First-principles data

compound  symmetry  case  observed  theory  remark  result
InSb  Cmcm  P = 4 GPa  InSb (F-43m) at ambient pressure: refractive index 3.99 (single crystal, at 4300 nm)  DFT-PBEsol  -  reflectance at 589 nm 77.73 %; index of refraction at 589 nm 3.060; absorption index k at 589 nm 6.203; index of refraction at 193 nm 0.507; absorption index k at 193 nm 2.305
NbO2  Pbca  -  -  DFT (r2SCAN)  -  reflectance at 589 nm 39.28 %; index of refraction at 589 nm 2.707; absorption index k at 589 nm 2.022; index of refraction at 193 nm 1.790; absorption index k at 193 nm 1.309
simple hexagonal Si  P6/mmm  started as Cmcm  Si (Fd-3m): refractive index 3.4 (infrared)  DFT (LDA)  doubtful: differences from other cells or methods may come from unequal k-meshes, smearings or other settings  reflectance at 589 nm 72.93 %; index of refraction at 589 nm 4.927; absorption index k at 589 nm 6.139
Ti2TaAl3  Cmmm  -  -  rSCAN  -  reflectance at 589 nm 50.41 %; index of refraction at 589 nm 2.920; absorption index k at 589 nm 2.861; index of refraction at 193 nm 2.178; absorption index k at 193 nm 2.493
CeSeF  P4/nmm  -  -  DFT-PBEsol  -  reflectance at 589 nm 27.34 %; index of refraction at 589 nm 3.052; absorption index k at 589 nm 0.618; index of refraction at 193 nm 2.107; absorption index k at 193 nm 2.274
CsAlSe2  Immm  P = 8 GPa  -  HSE06+BSE  -  reflectance at 589 nm 17.03 %; index of refraction at 589 nm 2.405
Ti4S2Se5Te  P3m1  cell parameters taken from Zr4S2Se5Te  -  r2SCAN+D3(BJ)  -  reflectance at 589 nm 37.98 %; index of refraction at 589 nm 3.194; absorption index k at 589 nm 1.735; index of refraction at 193 nm 1.200; absorption index k at 193 nm 1.107
SrW2O6  C2/m  -  -  DFT (r2SCAN)  -  reflectance at 589 nm 17.80 %; index of refraction at 589 nm 2.417; absorption index k at 589 nm 0.294; index of refraction at 193 nm 1.716; absorption index k at 193 nm 1.058
PtTl2F6  P-3m1  under uniaxial strain of -1.5% in the [1-100] direction  -  DFT (r2SCAN)  -  reflectance at 589 nm 12.48 %; index of refraction at 589 nm 2.092; absorption index k at 589 nm 0.000; index of refraction at 193 nm 2.350; absorption index k at 193 nm 0.933
orthorhombic GeTe  -  P = 1 GPa  GeTe (distorted rock-salt, R3m) at ambient pressure: refractive index 6 (electronic part, low-frequency (long-wavelength) limit)  LAK  doubtful: the cell's symmetry or starting geometry may have kept it from a lower structure  reflectance at 589 nm 77.90 %; index of refraction at 589 nm 3.161; absorption index k at 589 nm 6.317; index of refraction at 193 nm 1.699; absorption index k at 193 nm 1.184
Sc2C  P-3m1  P = 16 GPa  -  DFT-PBEsol  -  reflectance at 589 nm 37.96 %; index of refraction at 589 nm 2.576; index of refraction at 193 nm 1.749; absorption index k at 193 nm 1.451
V5RhGa2  P-4m2  -  -  DFT (LDA)  -  reflectance at 589 nm 57.64 %; index of refraction at 589 nm 3.220; absorption index k at 589 nm 3.550; index of refraction at 193 nm 1.342; absorption index k at 193 nm 2.108
PICl6  P-421m  P = 4 GPa  -  TASK  -  reflectance at 589 nm 11.03 %; index of refraction at 589 nm 1.994; absorption index k at 589 nm 0.000; index of refraction at 193 nm 1.499; absorption index k at 193 nm 0.632
CsAgF4  P4/mmm  on the lattice of CsCuF4  -  DFT-PBEsol  -  reflectance at 589 nm 37.24 %; index of refraction at 589 nm 0.629; absorption index k at 589 nm 1.165; index of refraction at 193 nm 1.387; absorption index k at 193 nm 0.060
Hf2VIn  P4/mmm  +1% biaxial strain in the (001) plane  -  DFT (LDA)  -  reflectance at 589 nm 51.87 %; index of refraction at 589 nm 4.227; absorption index k at 589 nm 2.794; index of refraction at 193 nm 1.177; absorption index k at 193 nm 2.059
Zr3Rh3Al2Ga  Amm2  -  -  DFT-PBEsol  -  reflectance at 589 nm 57.55 %; index of refraction at 589 nm 3.963; absorption index k at 589 nm 3.565; index of refraction at 193 nm 1.185; absorption index k at 193 nm 2.147
Mn3C  Pnma  -  -  DFT (r2SCAN)  doubtful: two programs disagree under PBEsol  reflectance at 589 nm 65.09 %; absorption index k at 589 nm 4.539; absorption index k at 193 nm 2.569
TiWNiAl5  P2  -  -  DFT-PBEsol  -  reflectance at 589 nm 46.86 %; index of refraction at 589 nm 3.409; absorption index k at 589 nm 2.494; index of refraction at 193 nm 1.565; absorption index k at 193 nm 2.880
V3B2  P4/mbm  (001)-plane biaxial strain: -1.6%  -  DFT (r2SCAN)  doubtful: two programs disagree under PBEsol  reflectance at 589 nm 54.52 %; absorption index k at 589 nm 3.240; absorption index k at 193 nm 2.297
Ge2Sn2STe3  P4/mmm  -  -  DFT-PBEsol  -  reflectance at 589 nm 73.32 %; index of refraction at 589 nm 3.418; absorption index k at 589 nm 5.633; index of refraction at 193 nm 1.409; absorption index k at 193 nm 2.052
Ni5TlAs  P4/mmm  -  -  DFT (r2SCAN)  -  reflectance at 589 nm 60.63 %; index of refraction at 589 nm 2.305; absorption index k at 589 nm 3.535; index of refraction at 193 nm 1.685; absorption index k at 193 nm 1.829
Pb3Se4  Pbam  -  -  DFT (r2SCAN)  -  reflectance at 589 nm 29.66 %; index of refraction at 589 nm 3.197; absorption index k at 589 nm 0.753; index of refraction at 193 nm 1.065; absorption index k at 193 nm 1.833
TaNbRh6  P4/mmm  -4.5% biaxial strain in the (001) plane, other dimensions held  -  DFT-PBEsol  -  reflectance at 589 nm 60.76 %; index of refraction at 589 nm 4.845; absorption index k at 589 nm 3.902; index of refraction at 193 nm 0.842; absorption index k at 193 nm 2.475
tetragonal WO3  P4/ncc  under uniaxial strain of +0.75% in the [001] direction  -  DFT (r2SCAN)  doubtful  reflectance at 589 nm 25.04 %; absorption index k at 589 nm 0.145
RuCuCo  Pmm2  -  -  DFT-PBEsol  -  reflectance at 589 nm 72.66 %; index of refraction at 589 nm 3.284; absorption index k at 589 nm 5.449; index of refraction at 193 nm 1.096; absorption index k at 193 nm 2.195
TiNi4Al5  P4/mmm  -2% biaxial strain in the (001) plane  -  TM  -  reflectance at 589 nm 51.36 %; index of refraction at 589 nm 2.420; absorption index k at 589 nm 2.864; index of refraction at 193 nm 1.682; absorption index k at 193 nm 2.343
GePoTe  P21/m  -  -  rev-vdW-DF2  -  reflectance at 589 nm 60.26 %; index of refraction at 589 nm 2.401; absorption index k at 589 nm 3.549; index of refraction at 193 nm 1.176; absorption index k at 193 nm 1.715
Ir2HgGa  Pm-3m  -  -  DFT (r2SCAN)  doubtful  reflectance at 589 nm 50.61 %; index of refraction at 589 nm 3.236; absorption index k at 589 nm 2.874; absorption index k at 193 nm 2.122
NaCd2InS4  Fmm2  -  -  B1WC  -  reflectance at 589 nm 16.82 %; index of refraction at 589 nm 2.391; absorption index k at 589 nm 0.000; index of refraction at 193 nm 2.572; absorption index k at 193 nm 1.455
anatase TiO2  I41/amd  -1.5% uniaxial strain along [100]  -  hybrid DFT (HSE06)  doubtful: two programs disagree under PBEsol  reflectance at 589 nm 14.94 %; absorption index k at 193 nm 1.145
WAlO4  C2/m  -  -  DFT (r2SCAN)  doubtful: two programs disagree under PBEsol  reflectance at 589 nm 19.41 %; absorption index k at 193 nm 0.808
Ir3TiAl4  P2/m  -  -  DFT (r2SCAN)  -  reflectance at 589 nm 55.75 %; index of refraction at 589 nm 3.970; absorption index k at 589 nm 3.345; index of refraction at 193 nm 1.994; absorption index k at 193 nm 1.991